Within PBEsol, titanium [Fm-3m] is found to have an a of 4.057 Å. When Ti (fcc, Fm-3m) is measured, a = 4.02 Å (film, nanostructure, nanocrystalline, initial growth stage, ion-beam sputtered). Within PBE, barium disulfide [Cmmm] is found to have an a of 4.322 Å, a b lattice parameter of 10.03 Å, a c-axis lattice parameter of 4.267 Å, a density of 3.618 g/cm3, an average nearest-neighbour interatomic distance of 2.505 Å and a closest atom–atom distance of 2.147 Å. Experimentally, BaS2 (YbS2 type, C2/c) has a density of 3.84 g/cm³ (single crystal, X-ray density, X-ray diffraction).